According to DD-r2SCANH, substitutional As on the Se site (As_Se) in orthorhombic Cd1 Mg1 S1 Se1 (Pmc21) (on 1 of 8 sublattice sites) has a theoretical widest band gap in the vicinity of the Fermi level of 2.023 eV, a theoretical ε(lowest unoccupied) − ε(highest occupied) of 2.023 eV, a total spin moment m_s of the cell of 1 μ_B and a largest local spin magnetic moment μ_spin of 0.471 μ_B.
At the HSE06 level, a neutral As-on-Sb antisite defect (As_Sb) (next to 4 Ga) in monoclinic Al1 As2 Ga3 Sb2 (Pm) (supercell size: 32 atoms) shows a theoretical widest band gap in the vicinity of the Fermi level of 0.464 eV and a theoretical ε(lowest unoccupied) − ε(highest occupied) of 0.464 eV.
According to HSE06, tetragonal Al1 As4 In4 P1 (I-4m2) has a theoretical widest band gap in the vicinity of the Fermi level of 0.958 eV and a theoretical ε(lowest unoccupied) − ε(highest occupied) of 0.958 eV.
According to HSE06, substitutional Ti on the Cd site (Ti_Cd) in wurtzite cadmium sulfide (25% Ti substitution) (remark: doubtful: a hybrid seldom loses a moment, so this one has probably kept a false state from its start) has a theoretical widest band gap in the vicinity of the Fermi level of 2.191 eV, a total spin moment m_s of the cell of 0.000 μ_B and a largest local spin magnetic moment μ_spin of 0.000 μ_B. In experiments on undoped CdS (hexagonal, P63mc), the band gap is 2.42 eV.